Calculated properties

Formula  Case  Theory  Remark  Result
La2O3(0001) (hexagonal phase, clean surface)  surface O atom (bonded to La, and to C of the adsorbate; 1.8 Å above the adsorbate-free surface's top heavy atom) beside intact adsorbed Mo(CO)6, coverage 0.83 per nm²  HSE06 ΔSCF on r2SCAN+rVV10 geometries  its lab check passed, but had no case like this; a bond of the surface opens; a little less sure, as it converged slowly  BE(O 1s) relative to E_vac of the surface prior to adsorption (single-line experimental calibration) 535.35 eV
aminated (001) surface of monoclinic HfO2 with 3.8 bridging NH2 and 3.8 bridging OH groups per nm²  surface O atom (bonded to 2 Hf; accepting an H bond from N; 0.9 Å below the adsorbate-free surface's top heavy atom) beside reacted Hf(NMe2)4 (turned into C8H25HfN4 (with H from the slab, on N and O)), coverage 0.95 per nm²  HSE06 ΔSCF on r2SCAN+rVV10 geometries  its lab check passed, but had no case like this; the surface is metastable, as it has a lower form; other products may be lower  BE(O 1s) relative to E_vac of the surface prior to adsorption (single-line experimental calibration) 533.83 eV; O 1s core-level shift with respect to the substrate line -0.86 eV
bare, unpassivated amorphous Al2O3  surface O atom (bonded to 2 Al, and to Ga of the adsorbate; level with the adsorbate-free surface's top heavy atom) beside intact adsorbed GaMe3, coverage 0.90 per nm²  PBEsol ΔSCF on r2SCAN+rVV10 geometries  its lab check passed, but had no case like this; one small patch, and a learned potential made the glass; partly dissociated, with a bond stretched by over 18%; at best metastable, as a reacted form is lower  BE(O 1s) relative to E_vac of the surface prior to adsorption (single-line experimental calibration) 536.55 eV; O 1s core-level shift with respect to the substrate line -0.34 eV